Computed values

formula, space group, system, functional, remark, result
AuCuZn2, "Pmmn, orthorhombic", -, r2SCAN+D3(BJ)-ATM, -, density of electronic states g(E) within roughly 0.2 eV on either side of the Fermi level 0.261 states/eV per atom
Pd2AgZn, "Fm-3m, cubic", "neutral point defect Pd(Ag), simulation box of 32 atoms", vdW-DF2, -, density of electronic states g(E) within roughly 0.4 eV on either side of the Fermi level 0.295 states/eV per atom
PbZrO3, P21/c, "(100) surface, 13.9 Å film", r2SCAN+rVV10, -, calculated energy gap 3.37 eV
orthorhombic YPdAl (001), -, 15.3 Å thin film, PET-OMat-S (machine-learned potential), -, γ_surf 1.28 J/m^2
ordered In0.5Al0.5S, "C2/m, monoclinic", "point defect Cl(S) (2-fold site), 1 out of 16", r2SCAN, -, substitutional energy -0.30 eV
La2CrAl3, "P6_3/mmc, hexagonal", -, r2SCAN+rVV10, -, density of electronic states g(E) within roughly 0.4 eV on either side of the Fermi level 0.586 states/eV per atom; degree of spin polarisation around E_F 9.63 %; maximum site-projected spin moment 3.744 Bohr magnetons
Zr3Mn2Zn, "P4/mmm, tetragonal", -, r2SCAN, -, density of electronic states g(E) within roughly 0.2 eV on either side of the Fermi level 0.798 states/eV per atom
Cs2AgCl (001), "Cmcm, orthorhombic", 4.9 Å thin film, HISS, -, E_vac − E_CBM 1.65 eV
La2FePdO6 (11-20), "R-3, rhombohedral", 8.5 Å thin film, HISS, not the ground state, E_vac − E_CBM 5.27 eV
SnTe, "Pnma, orthorhombic", "2D sheet, 1-layer", r2SCAN, doubtful: it includes the strain energy of another functional's geometry, heat of formation -0.18 eV atom⁻¹
3C-AlN, -, "point defect Au(Al), 1 out of 16", PBEsol+D3(BJ), -, M_tot per cell 2 Bohr magnetons; maximum site-projected spin moment 0.511 Bohr magnetons
CrSeI, "P2_1/m, monoclinic", "point defect Sb(Se), 1 out of 8", LDA, doubtful, M_tot per cell 23 Bohr magnetons; maximum site-projected spin moment 3.323 Bohr magnetons